Calculated properties

We ran r²SCAN+rVV10 on Pca2₁ Hf0.5Zr0.5O2 with 6.25% Sc on cation sites and 3.12% F on anion sites (stress-free, one SQS (Hf15Zr15Sc2O62F2), homogeneous switching, polar layers become spacers and spacers become polar) (remark: another path to the same state is lower) and found that its transition-state cell volume normalised by the number of cation sites is 35.63 Å3 and its calculated energy band gap (at the transition state) is 5.07 eV.